Relaxed structures from a DFT study of these cases:
- the reaction Co* + Cl* + HNMe2(g) → Co(NMe2)* + HCl(g) at the added Co atom (originally bonded to 4 Cl) on CoCl2(10-14) with one added CoCl2 unit
- the reaction Co(NMe2)* + Cl* → CoCl(NMe2)(g) at the added Co atom (originally bonded to 4 Cl) on CoCl2(10-14) with one added CoCl2 unit
- the reaction Co* + 2 Cl* → CoCl2(g) at the added Co atom (originally bonded to 4 Cl) on CoCl2(10-14) with one added CoCl2 unit
- the reaction Co* + 2 Cl* + HNMe2(g) → CoCl(NMe2)(g) + HCl(g) at the added Co atom (originally bonded to 4 Cl) on CoCl2(10-14) with one added CoCl2 unit
- the etch reaction CoCl2(s) + HNMe2(g) → CoCl(NMe2)(g) + HCl(g) of bulk CoCl2 (R-3m)
- the added Co atom (originally bonded to 4 Cl) carrying 1 NMe2 (the surface has 1 Cl fewer) on CoCl2(10-14) with one added CoCl2 unit

They can include metastable forms and reference structures, such as a clean host or a free molecule. Learned potentials proposed many of the starting structures, and made any amorphous part.

A slab (C2Cl49Co25H6N, net moment 75 μB), relaxed in r2SCAN+rVV10 with the first 18 atoms held:
83
Lattice="12.6963 0 0 4.9352 11.6979 0 0 0 30" pbc="T T F"
Cl 12.586 0.162 6.004
Cl 2.826 2.115 6
Cl 5.766 4.064 6.002
Cl 8.706 6.013 6.003
Cl 11.646 7.96 6.004
Cl 14.584 9.909 6.005
Cl 7.898 0.851 6.411
Cl 10.836 2.801 6.411
Cl 13.774 4.753 6.413
Cl 4.016 6.702 6.414
Cl 6.955 8.65 6.414
Cl 9.894 10.598 6.411
Co 10.335 0.365 6.519
Co 13.272 2.317 6.518
Co 3.514 4.268 6.518
Co 6.454 6.216 6.52
Co 9.395 8.165 6.52
Co 12.332 10.114 6.519
Co 7.806 0.996 8.818
Co 10.74 2.941 8.821
Co 13.67 4.913 8.818
Co 3.904 6.885 8.84
Co 6.832 8.82 8.84
Co 9.784 10.76 8.812
Cl 10.209 0.557 8.861
Cl 5.424 1.409 8.851
Cl 13.14 2.516 8.855
Cl 8.359 3.348 8.859
Cl 3.377 4.495 8.852
Cl 11.287 5.294 8.857
Cl 6.302 6.443 8.858
Cl 14.227 7.278 8.896
Cl 9.238 8.381 8.852
Cl 4.452 9.239 8.947
Cl 12.199 10.317 8.854
Cl 7.386 11.163 8.884
Cl 2.985 1.954 11.237
Cl 11.725 7.749 11.246
Cl 9.742 10.854 11.239
Cl 7.745 1.097 11.258
Co 5.376 1.505 11.291
Cl 10.67 3.033 11.261
Co 8.293 3.447 11.298
Cl 5.9 3.893 11.268
Cl 13.6 4.984 11.252
Co 11.213 5.378 11.298
Cl 8.808 5.823 11.271
Cl 3.841 6.965 11.296
Co 14.139 7.337 11.34
Cl 6.786 8.91 11.296
Co 7.356 11.271 11.317
Co 4.392 9.337 11.407
Cl 14.701 9.705 11.519
Cl 4.975 11.663 11.562
Co 2.909 2.231 13.554
Co 5.788 4.122 13.606
Co 8.679 6.03 13.611
Co 11.543 7.979 13.571
Cl 5.3 1.704 13.715
Cl 8.195 3.597 13.723
Cl 11.072 5.528 13.714
Cl 13.916 7.373 13.744
Cl 7.472 11.464 13.729
Cl 4.386 9.243 13.908
Co 14.432 9.739 13.926
Cl 12.149 10.161 13.945
Cl 13.355 2.484 13.991
Co 0.21 0.212 14.053
Cl 10.332 0.39 14.122
Cl 3.549 4.369 14.12
Cl 9.317 8.184 14.147
Cl 6.451 6.258 14.163
Co 16.242 10.656 15.664
H 6.383 9.889 16.045
N 5.125 11.584 16.123
Cl 14.517 9.471 16.352
H 11.87 1.688 16.535
C 6.238 10.789 16.645
H 7.173 11.361 16.633
C 12.704 1.1 16.92
H 0.905 1.728 16.891
H 6.039 10.493 17.681
H 12.504 0.841 17.966

A slab (C2Cl49Co25H6N, net moment 75 μB), relaxed in r2SCAN+rVV10 with the first 18 atoms held:
83
Lattice="12.6963 0 0 4.9352 11.6979 0 0 0 30" pbc="T T F"
Cl 12.586 0.162 6.004
Cl 2.826 2.115 6
Cl 5.766 4.064 6.002
Cl 8.706 6.013 6.003
Cl 11.646 7.96 6.004
Cl 14.584 9.909 6.005
Cl 7.898 0.851 6.411
Cl 10.836 2.801 6.411
Cl 13.774 4.753 6.413
Cl 4.016 6.702 6.414
Cl 6.955 8.65 6.414
Cl 9.894 10.598 6.411
Co 10.335 0.365 6.519
Co 13.272 2.317 6.518
Co 3.514 4.268 6.518
Co 6.454 6.216 6.52
Co 9.395 8.165 6.52
Co 12.332 10.114 6.519
Co 7.791 1.013 8.821
Co 10.729 2.959 8.819
Co 13.671 4.914 8.825
Co 3.914 6.855 8.84
Co 6.846 8.809 8.825
Co 9.791 10.759 8.819
Cl 10.194 0.573 8.858
Cl 5.407 1.415 8.873
Cl 13.135 2.529 8.853
Cl 8.346 3.365 8.874
Cl 3.376 4.477 8.856
Cl 11.288 5.312 8.872
Cl 6.314 6.426 8.857
Cl 14.234 7.268 8.898
Cl 9.252 8.376 8.854
Cl 4.458 9.205 8.899
Cl 12.197 10.325 8.857
Cl 7.405 11.159 8.872
Cl 7.725 1.111 11.258
Co 5.346 1.511 11.321
Cl 2.943 1.942 11.309
Cl 10.668 3.053 11.258
Co 8.282 3.459 11.321
Cl 5.881 3.891 11.325
Cl 13.607 4.998 11.268
Co 11.221 5.395 11.315
Cl 8.819 5.84 11.31
Cl 3.856 6.942 11.297
Co 14.16 7.353 11.341
Cl 11.751 7.773 11.299
Cl 6.794 8.9 11.268
Co 4.408 9.305 11.342
Cl 9.728 10.852 11.258
Co 7.355 11.253 11.314
Cl 4.958 11.689 11.299
Cl 14.73 9.689 11.474
Co 12.597 0.202 13.63
Co 11.605 7.967 13.63
Cl 5.259 1.637 13.731
Co 2.84 2.13 13.655
Cl 8.199 3.587 13.732
Co 5.772 4.054 13.681
Cl 11.116 5.523 13.729
Co 8.685 6.007 13.656
Cl 7.277 11.4 13.729
Cl 13.987 7.403 13.784
Cl 4.429 9.485 13.783
Cl 10.255 0.516 13.876
Cl 12.225 10.247 13.877
Co 14.728 9.692 13.977
Cl 13.279 2.314 14.212
Cl 3.515 4.276 14.187
Cl 6.445 6.221 14.187
Cl 9.394 8.159 14.214
Co 13.515 11.524 15.479
N 14.55 9.959 16.001
H 12.839 8.746 16.241
H 16.337 11.059 16.241
Cl 7.595 1.313 16.664
C 13.803 8.925 16.72
C 15.795 10.243 16.72
H 14.355 7.979 16.754
H 16.449 9.364 16.754
H 13.611 9.245 17.75
H 15.576 10.545 17.75

A slab (C2Cl49Co25H6N, net moment 75 μB), relaxed in r2SCAN+rVV10 with the first 18 atoms held:
83
Lattice="12.6963 0 0 4.9352 11.6979 0 0 0 30" pbc="T T F"
Cl 12.586 0.162 6.004
Cl 2.826 2.115 6
Cl 5.766 4.064 6.002
Cl 8.706 6.013 6.003
Cl 11.646 7.96 6.004
Cl 14.584 9.909 6.005
Cl 7.898 0.851 6.411
Cl 10.836 2.801 6.411
Cl 13.774 4.753 6.413
Cl 4.016 6.702 6.414
Cl 6.955 8.65 6.414
Cl 9.894 10.598 6.411
Co 10.335 0.365 6.519
Co 13.272 2.317 6.518
Co 3.514 4.268 6.518
Co 6.454 6.216 6.52
Co 9.395 8.165 6.52
Co 12.332 10.114 6.519
Co 7.79 1.014 8.82
Co 10.728 2.96 8.818
Co 13.67 4.915 8.825
Co 3.913 6.857 8.839
Co 6.845 8.81 8.825
Co 9.79 10.761 8.819
Cl 10.193 0.574 8.857
Cl 5.406 1.416 8.872
Cl 13.133 2.53 8.853
Cl 8.347 3.367 8.874
Cl 3.376 4.479 8.856
Cl 11.288 5.314 8.872
Cl 6.313 6.427 8.857
Cl 14.234 7.269 8.899
Cl 9.252 8.377 8.854
Cl 4.458 9.207 8.899
Cl 12.195 10.326 8.857
Cl 7.404 11.16 8.872
Cl 7.725 1.111 11.257
Co 5.345 1.512 11.32
Cl 2.942 1.942 11.308
Cl 10.668 3.053 11.258
Co 8.283 3.457 11.323
Cl 5.881 3.892 11.324
Cl 13.607 4.998 11.269
Co 11.221 5.396 11.314
Cl 8.82 5.84 11.309
Cl 3.857 6.942 11.298
Co 14.162 7.351 11.343
Cl 11.752 7.775 11.3
Cl 6.794 8.9 11.269
Co 4.408 9.307 11.342
Cl 9.728 10.854 11.258
Co 7.355 11.252 11.316
Cl 4.958 11.69 11.299
Cl 14.73 9.687 11.472
Co 12.592 0.202 13.63
Co 11.604 7.966 13.631
Cl 5.258 1.639 13.731
Co 2.836 2.13 13.653
Cl 8.199 3.589 13.732
Co 5.77 4.054 13.679
Cl 11.115 5.525 13.729
Co 8.683 6.008 13.654
Cl 7.276 11.404 13.73
Cl 13.985 7.405 13.786
Cl 4.43 9.488 13.785
Cl 10.249 0.516 13.868
Cl 12.225 10.247 13.874
Co 14.727 9.695 13.977
Cl 13.273 2.316 14.21
Cl 3.512 4.277 14.184
Cl 6.442 6.221 14.184
Cl 9.392 8.161 14.209
Co 13.507 11.533 15.475
N 14.548 9.972 16.001
H 12.845 8.746 16.239
H 16.33 11.08 16.236
Cl 7.588 1.324 16.659
C 13.804 8.938 16.724
C 15.789 10.266 16.72
H 14.365 7.997 16.77
H 16.447 9.39 16.764
H 13.601 9.265 17.75
H 15.567 10.575 17.748

A slab (C2Cl49Co25H6N, net moment 75 μB), relaxed in r2SCAN+rVV10 with the first 18 atoms held:
83
Lattice="12.6963 0 0 4.9352 11.6979 0 0 0 30" pbc="T T F"
Cl 12.586 0.162 6.004
Cl 2.826 2.115 6
Cl 5.766 4.064 6.002
Cl 8.706 6.013 6.003
Cl 11.646 7.96 6.004
Cl 14.584 9.909 6.005
Cl 7.898 0.851 6.411
Cl 10.836 2.801 6.411
Cl 13.774 4.753 6.413
Cl 4.016 6.702 6.414
Cl 6.955 8.65 6.414
Cl 9.894 10.598 6.411
Co 10.335 0.365 6.519
Co 13.272 2.317 6.518
Co 3.514 4.268 6.518
Co 6.454 6.216 6.52
Co 9.395 8.165 6.52
Co 12.332 10.114 6.519
Co 7.805 0.997 8.816
Cl 5.422 1.408 8.849
Co 10.739 2.941 8.82
Co 13.669 4.915 8.818
Co 3.906 6.884 8.842
Co 6.831 8.821 8.838
Co 9.784 10.76 8.813
Cl 10.209 0.557 8.86
Cl 13.141 2.518 8.854
Cl 8.357 3.349 8.856
Cl 3.376 4.495 8.853
Cl 11.287 5.296 8.857
Cl 6.302 6.443 8.858
Cl 14.228 7.279 8.896
Cl 9.238 8.382 8.852
Cl 4.45 9.237 8.947
Cl 12.199 10.318 8.854
Cl 7.385 11.165 8.881
Cl 2.986 1.954 11.235
Cl 11.722 7.75 11.249
Cl 9.739 10.855 11.238
Cl 7.745 1.097 11.256
Co 5.376 1.504 11.292
Cl 10.668 3.033 11.259
Co 8.291 3.449 11.295
Cl 5.897 3.892 11.27
Cl 13.601 4.986 11.251
Co 11.213 5.376 11.299
Cl 8.807 5.823 11.272
Cl 3.839 6.966 11.298
Co 14.136 7.342 11.34
Cl 6.79 8.912 11.292
Co 7.354 11.276 11.315
Co 4.397 9.335 11.41
Cl 14.704 9.706 11.525
Cl 4.974 11.664 11.553
Co 2.899 2.224 13.554
Co 5.781 4.111 13.609
Co 8.67 6.019 13.613
Co 11.534 7.966 13.578
Cl 5.296 1.698 13.715
Cl 8.194 3.592 13.722
Cl 11.071 5.522 13.716
Cl 13.915 7.379 13.742
Cl 7.47 11.463 13.731
Cl 4.43 9.264 13.909
Co 14.402 9.754 13.923
Co 0.204 0.203 14.049
Cl 13.343 2.477 13.976
Cl 12.12 10.156 13.955
Cl 10.31 0.379 14.118
Cl 3.542 4.358 14.127
Cl 6.442 6.246 14.165
Cl 9.307 8.172 14.151
Co 16.232 10.643 15.655
H 6.386 9.929 16.079
N 5.096 11.601 16.123
Cl 14.514 9.454 16.35
H 11.808 1.694 16.5
C 6.219 10.834 16.665
H 7.143 11.424 16.653
C 12.644 1.123 16.905
H 0.836 1.763 16.886
H 6.017 10.548 17.704
H 12.429 0.871 17.95

A slab (C2Cl49Co25H6N, net moment 75 μB), relaxed in r2SCAN+rVV10 with the first 18 atoms held:
83
Lattice="12.6963 0 0 4.9352 11.6979 0 0 0 30" pbc="T T F"
Cl 12.586 0.162 6.004
Cl 2.826 2.115 6
Cl 5.766 4.064 6.002
Cl 8.706 6.013 6.003
Cl 11.646 7.96 6.004
Cl 14.584 9.909 6.005
Cl 7.898 0.851 6.411
Cl 10.836 2.801 6.411
Cl 13.774 4.753 6.413
Cl 4.016 6.702 6.414
Cl 6.955 8.65 6.414
Cl 9.894 10.598 6.411
Co 10.335 0.365 6.519
Co 13.272 2.317 6.518
Co 3.514 4.268 6.518
Co 6.454 6.216 6.52
Co 9.395 8.165 6.52
Co 12.332 10.114 6.519
Co 7.788 1.015 8.818
Co 10.729 2.959 8.819
Co 13.668 4.918 8.822
Co 3.914 6.854 8.84
Co 6.843 8.811 8.823
Co 9.791 10.758 8.82
Cl 10.194 0.575 8.857
Cl 5.404 1.413 8.874
Cl 13.134 2.53 8.852
Cl 8.346 3.367 8.871
Cl 3.375 4.48 8.856
Cl 11.286 5.311 8.871
Cl 6.316 6.427 8.856
Cl 14.232 7.27 8.901
Cl 9.251 8.376 8.853
Cl 4.457 9.204 8.893
Cl 12.197 10.325 8.856
Cl 7.403 11.158 8.869
Cl 7.727 1.112 11.254
Co 5.347 1.507 11.321
Cl 2.942 1.94 11.307
Cl 10.664 3.054 11.257
Co 8.276 3.464 11.315
Cl 5.879 3.891 11.323
Cl 13.605 4.995 11.268
Co 11.221 5.395 11.316
Cl 8.819 5.843 11.308
Cl 3.859 6.946 11.297
Co 14.162 7.35 11.343
Cl 11.75 7.773 11.299
Cl 6.79 8.901 11.268
Co 4.404 9.308 11.338
Cl 9.725 10.849 11.256
Co 7.352 11.254 11.313
Cl 4.955 11.689 11.298
Cl 14.729 9.688 11.47
Co 12.595 0.201 13.631
Co 11.608 7.971 13.629
Cl 5.26 1.633 13.726
Co 2.839 2.128 13.654
Cl 8.2 3.587 13.728
Co 5.775 4.052 13.68
Cl 11.114 5.524 13.729
Co 8.686 6.01 13.655
Cl 7.275 11.401 13.729
Cl 13.984 7.403 13.785
Cl 4.427 9.488 13.784
Cl 10.253 0.518 13.87
Cl 12.229 10.253 13.865
Co 14.724 9.696 13.977
Cl 13.276 2.315 14.209
Cl 3.518 4.272 14.187
Cl 6.446 6.221 14.184
Cl 9.396 8.164 14.21
Co 13.506 11.535 15.473
N 14.538 9.968 15.999
H 12.823 8.759 16.236
H 16.329 11.06 16.239
Cl 7.568 1.313 16.657
C 13.783 8.941 16.721
C 15.778 10.253 16.724
H 14.334 7.994 16.766
H 16.427 9.371 16.774
H 13.583 9.268 17.747
H 15.554 10.57 17.749
